Computed values

hybrid DFT (HSE06) predicts that amorphous indium gallium zinc oxide (In:Ga:Zn = 2:1:2 in atomic ratio) with interstitial hydrogen (model 5 (161 atoms/cell), Fermi level at EC, reservoir ½H₂) (remark: a learned potential made the glass; the activation energy is too high, to judge by measurements) has a lowest formation energy plus long-range migration barrier (charge +1) of 0.07 eV.

HSE06 (relaxed in HSE06) gives interstitial H in amorphous Ga-Zn oxide (Ga:Zn = 1:1) (162-atom sample no. 4, Fermi level at the conduction band minimum, against ½H2) (remark: a learned potential made the glass; the activation energy is too high, to judge by measurements; the highest saddle's energy is only estimated) a lowest formation energy plus long-range migration barrier (charge +1) of 0.87 eV.

HSE06 (relaxed in HSE06) predicts that hydrogen interstitial (H_i) in amorphous In-Hf oxide with In:Hf = 5:1 (model 6 (155 atoms/cell), Fermi level at EC, reservoir ½H₂) (remark: a learned potential made the glass; the activation energy is too high, to judge by measurements on In-Ga-Zn oxides) has a lowest formation energy plus long-range migration barrier (charge +1) of 0.29 eV.

DFT (r2SCAN) gives interstitial H in amorphous In-Ga-Sn-Zn oxide (In:Ga:Sn:Zn = 2:1:1:2) (mean over samples, Fermi level at the conduction band minimum, against ½H2) (remark: a learned potential made the glass; the activation energy is too high, to judge by measurements on In-Ga-Zn oxides) a lowest formation energy plus long-range migration barrier (charge +1) of -0.06 eV.

hybrid DFT (HSE06) predicts that amorphous indium gallium zinc oxide (In:Ga:Zn = 1:1:4 in atomic ratio) with interstitial hydrogen (model 5 (156 atoms/cell), Fermi level at EC, reservoir ½H₂) (remark: a learned potential made the glass; the activation energy is too high, to judge by measurements) has a lowest formation energy plus long-range migration barrier (charge +1) of 0.36 eV.

DD-PBE0 predicts that amorphous indium tin zinc oxide (In:Sn:Zn = 1:1:1 in atomic ratio) with interstitial hydrogen (model 3 (150 atoms/cell), Fermi level at EC, reservoir ½H₂) (remark: a learned potential made the glass; the activation energy is too high, to judge by measurements on In-Ga-Zn oxides) has a lowest formation energy plus long-range migration barrier (charge +1) of 0.14 eV.

DFT (r2SCAN) gives hydrogen interstitial (H_i) in amorphous In-Mg oxide with In:Mg = 5:1 (mean over samples, Fermi level at the conduction band minimum, against ½H₂) (remark: a learned potential made the glass; the activation energy is too high, to judge by measurements on In-Ga-Zn oxides) a lowest formation energy plus long-range migration barrier (charge +1) of -0.22 eV.

HISS gives H_i in amorphous In₂O₃ (model 4 (180 atoms/cell), Fermi level at EC, reservoir ½H₂) (remark: a learned potential made the glass; the activation energy is too high, to judge by measurements) a lowest formation energy plus long-range migration barrier (charge +1) of -0.07 eV.

DD-PBE0 gives hydrogen interstitial (H_i) in amorphous Sn-Zn oxide with Sn:Zn = 1:2 (model 4 (154 atoms/cell), Fermi level at EC, reservoir ½H₂) (remark: a learned potential made the glass; the activation energy is too high, to judge by measurements on In-Ga-Zn oxides) a lowest formation energy plus long-range migration barrier (charge +1) of 0.32 eV.